Computed values

CHfN$_2$Zr$_2$ in Imm2
functional: PBE
remark: doubtful: it includes the strain energy of another functional's geometry
heat of formation: -1.56 eV per atom

PbSnSe2 in R-3m
functional: revTPSS
remark: doubtful: it includes the strain energy of another functional's geometry
heat of formation: -0.53 eV per atom

Mn$_2$Pt$_2$SbSn in R3m
functional: SevenNet-l3i5 (machine-learned potential)
heat of formation: -0.39 eV per atom

WMoTe4 in Cm
functional: AM05
remark: doubtful: it includes the strain energy of another functional's geometry
heat of formation: -0.09 eV per atom

GaIn$_3$O$_6$ in Pm
functional: PBEsol
heat of formation: -1.70 eV per atom

YMoSe3 in P3m1
functional: LDA
remark: doubtful: it includes the strain energy of another functional's geometry
heat of formation: -0.73 eV per atom

BrCs$_2$Na$_2$P in P4mm
functional: AM05
remark: doubtful: it includes the strain energy of another functional's geometry
heat of formation: -0.87 eV per atom

Hg3ZnSe2TeS in Pm
functional: LDA
heat of formation: -0.27 eV per atom

wolframite-type ScNbO4 in P2/c
functional: PBEsol
heat of formation: -3.20 eV per atom

CsZr2As2 in I4/mmm
functional: PBE
remark: doubtful: it includes the strain energy of another functional's geometry
heat of formation: -0.72 eV per atom

AuPdSn$_2$ in P$\bar{3}$m1
functional: PBE
heat of formation: -0.35 eV per atom

phase III disodium sulfate
functional: PBE
remark: doubtful: it includes the strain energy of another functional's geometry
heat of formation: -1.78 eV per atom
experiment: formation enthalpy = -330.9 kcal/mol (III, 298 K)